First-principles data

formula	case	functional	remark	thermochemical threshold energy at 0 K [eV]
gas-phase dissociative electron attachment e⁻ + AlMe(SiH3) → Al(SiH3)⁻ + CH3	-	PBE0-D3(BJ)//ωB97X-D3(BJ)	not checked against measurements	1.35
the gas-phase dissociative ionization e⁻ + MoCl(OMe) → Mo(OMe) + Cl⁺ + 2 e⁻	-	r2SCAN-D4//ωB97X-D3(BJ)	not checked against measurements	17.34
the gas-phase dissociative ionization e⁻ + WF5(OiPr) → WF4(OiPr)⁺ + F + 2 e⁻	-	B2GP-PLYP-D3(BJ)//ωB97X-D3(BJ)	not checked against measurements	12.46
gas-phase dissociative electron attachment e⁻ + BCl2(dmae) → BCl2 + dmae⁻	dmae: 2-dimethylaminoethoxo	ωB97M-V//ωB97X-D3(BJ)	not checked against measurements	4.71